r²SCAN gives pyrite-type GeN2 ((001) biaxial strain, ε = +1.5%) (remark: without LO-TO splitting) a highest Γ-point phonon frequency of 964 cm⁻¹.
r2SCAN+rVV10 predicts that WCr2O8 (P-3m1) has a mass per unit volume of 4.672 g/cm3 and an a of 5.452 Å.
GW (G0W0 from HSE06) predicts that cubic strontium calcium gold antimonide SrCaAuSb (F-43m) has a calculated minimum direct energy gap of 0.754 eV.
HSE06 predicts that tetragonal ordered Cs0.8K0.2F (I4) has a CBM effective mass of 0.43 mₑ.
r²SCAN predicts that orthorhombic NbPS (Immm) has a density of states N(E) averaged over approximately E_F ± 0.2 eV of 0.514 states/eV per atom.
PBEsol predicts that orthorhombic intermetallic Ta4CuNi2 (Cmmm) has a lowest zone-centre optic mode frequency (negative when imaginary) of 89.60 cm⁻¹.
PBEsol gives tetragonal Pd5SiP (P4/mmm) a density of states N(E) averaged over approximately E_F ± 0.2 eV of 0.439 states/eV per atom, an isotropic shear modulus μ (Hill approximation) of 57.72 GPa, a polycrystalline Young's modulus (Hill) of 158.1 GPa, a stiffness matrix element C11 of 261.0 GPa, a stiffness matrix element C12 of 195.6 GPa and a stiffness matrix element C13 of 156.0 GPa.
r²SCAN gives SiGe (Pmma) (at 3 GPa) a longest Ge bond length in the first coordination shell of 2.411 Å and a (V − V_0)/V_0 of -3.235 %.
BEEF-vdW gives Ba2HfZrO6 (Fm-3m) (-3% biaxial strain in the (001) plane, other dimensions held) (remark: without LO-TO splitting) a highest Γ-point phonon frequency of 862 cm⁻¹.
HSE06 predicts that monoclinic SrCa5P3At3 (Cm) (under an applied pressure of 4.5 GPa) has a calculated bandgap of 2.21 eV.
HSE06 predicts that orthorhombic rubidium copper oxide RbCuO2 (Cmcm) (using the CsCuO2 cell parameters) has a calculated minimum direct energy gap of 3.343 eV.
HSEsol gives cubic titanium carbide Ti4C (Pm-3m) an atomic volume of 14.6 Å³ per atom.